Ti3VN4 (Cmmm) by rMS-RPBEl => ΔEf -1.42 eV atom⁻¹
Al4InSb2As3 (I-4m2) by LDA (remark: without LO-TO splitting) => highest-frequency Γ mode without LO–TO splitting 364 1/cm
Ni6Fe5Si (C2/m) by HSE06 => net magnetization 1.64 μB per atom
Be2Pb3S5 (I4/mmm) by vdW-DF2 (remark: doubtful: it includes the strain energy of another functional's geometry) => ΔEf -0.56 eV atom⁻¹
AlNiPt2Co2 (C2/m), [001] axis strained uniaxially by +3% by r²SCAN (remark: doubtful: the cells may be in different spin or electronic states, so their differences needn't come from the stated change) => DOS near EF (about ±0.2 eV) 0.851 states/eV per atom, spin polarization around the Fermi energy -62.37 %, largest single-site spin moment (m_max) 1.896 Bohr magnetons
WMgSe4 (P2/c) by r2SCAN+rVV10 (remark: doubtful: it includes the strain energy of another functional's geometry) => ΔEf -0.52 eV atom⁻¹
Pd4AuNiSn4 (Pm) by MACE-MPA-0 (machine-learned potential) => minimum optical phonon frequency ω_min at the Γ point (imaginary modes negative) 36.35 1/cm
BaMn2PBi (I4mm) by MACE-MPA-0 (machine-learned potential) (remark: not the ground state) => elastic stiffness constant C44 46.75 GPa, polycrystalline Poisson's ratio ν (Hill average) 0.261, longitudinal sound velocity vl (polycrystalline) 3.623 km s⁻¹, polycrystalline transverse sound velocity 2.061 km s⁻¹, Debye temperature ΘD from the average sound velocity 241.1 K